First-principles data

According to r2SCAN+rVV10, Na2AgTaTe4 (P-42m) has a ΔH_f of -0.51 eV atom⁻¹.

At the DFT (r2SCAN) level, F4NiPd (P2_1/c, #14) shows a ΔH_f of -1.82 eV atom⁻¹.